compound; functional; remark; result
amorphous Fe68Co22B10; r²SCAN; a learned potential made the glass; "mass density (ρ) 7.733 g/cm^3; mean coordination number (MCN) 12.5; mean nearest-neighbour bond distance 2.520 Å; formation energy 0.0599 eV per atom"
amorphous (La2O3)0.378(TiO2)0.519(Nb2O5)0.104; r²SCAN+rVV10; a learned potential made the glass; "mass density (ρ) 5.434 g/cm^3; E 93.7 GPa; average cation coordination number 6.56; mean nearest-neighbour bond distance 2.279 Å; formation energy -3.54 eV per atom"
amorphous Ge36Se64; r²SCAN+rVV10; a learned potential made the glass; "mass density (ρ) 4.201 g/cm^3; E 17.4 GPa; mean coordination number (MCN) 2.71; mean nearest-neighbour bond distance 2.386 Å; formation energy -0.198 eV per atom"
amorphous Zr56Ta8W8N28; r²SCAN; a learned potential made the glass; "mass density (ρ) 8.208 g/cm^3; mean coordination number (MCN) 10.7; mean nearest-neighbour bond distance 2.889 Å; formation energy -0.784 eV per atom"
amorphous Ge18Si10As27Te45; a learned potential; -; "mass density (ρ) 4.920 g/cm^3; atomic number density 31.68 atoms/nm³; average CN 2.88"
amorphous Si9Sb52S39; r²SCAN+rVV10; a learned potential made the glass; "mass density (ρ) 4.437 g/cm^3; E 21.9 GPa; mean coordination number (MCN) 2.75; mean nearest-neighbour bond distance 2.580 Å; formation energy -0.182 eV per atom"
amorphous Si86La14 oxynitride with 64% N; r²SCAN+rVV10; a learned potential made the glass; "mass density (ρ) 3.554 g/cm^3; E 161 GPa; average cation coordination number 4.46; mean nearest-neighbour bond distance 1.921 Å; formation energy -1.82 eV per atom"
amorphous As30Te50Se20 (at.%); r²SCAN+rVV10; a learned potential made the glass; "mass density (ρ) 5.188 g/cm^3; E 17.3 GPa; mean coordination number (MCN) 2.37; mean nearest-neighbour bond distance 2.621 Å; formation energy 0.0766 eV per atom"
amorphous (SiO2)0.802(B2O3)0.102(Al2O3)0.096; r²SCAN+rVV10; a learned potential made the glass; "mass density (ρ) 2.222 g/cm^3; E 62.3 GPa; average cation coordination number 3.86; mean nearest-neighbour bond distance 1.609 Å; formation energy -2.91 eV per atom"
amorphous Si oxynitride with 20% N; a learned potential; -; "mass density (ρ) 2.425 g/cm^3; atomic number density 72.92 atoms/nm³; average cation coordination number 3.992"
amorphous Zr80B20; r²SCAN; a learned potential made the glass; "mass density (ρ) 6.299 g/cm^3; mean coordination number (MCN) 11.7; mean nearest-neighbour bond distance 3.024 Å; formation energy -0.0911 eV per atom"
amorphous Si59Al27Ca14 oxide; r²SCAN+rVV10; a learned potential made the glass; "mass density (ρ) 2.544 g/cm^3; E 74.2 GPa; average cation coordination number 4.32; mean nearest-neighbour bond distance 1.812 Å; formation energy -3.08 eV per atom"
amorphous Sb25Sn15Ag10Se50; r²SCAN+rVV10; a learned potential made the glass; "mass density (ρ) 5.797 g/cm^3; E 25.6 GPa; mean coordination number (MCN) 3.28; mean nearest-neighbour bond distance 2.738 Å; formation energy -0.207 eV per atom"
amorphous (La2O3)0.244(B2O3)0.22(SiO2)0.374(Al2O3)0.163; r²SCAN+rVV10; a learned potential made the glass; "mass density (ρ) 4.020 g/cm^3; E 80.2 GPa; average cation coordination number 4.97; mean nearest-neighbour bond distance 2.040 Å; formation energy -3.21 eV per atom"
amorphous Ti0.6Nb0.23Bi0.17O2.03; r²SCAN+rVV10; a learned potential made the glass; "mass density (ρ) 5.217 g/cm^3; E 102 GPa; average cation coordination number 5.84; mean nearest-neighbour bond distance 2.025 Å; formation energy -2.92 eV per atom"
amorphous Sb28Se58S14; r²SCAN+rVV10; a learned potential made the glass; "mass density (ρ) 4.767 g/cm^3; E 18.6 GPa; mean nearest-neighbour bond distance 2.548 Å; formation energy -0.0944 eV per atom"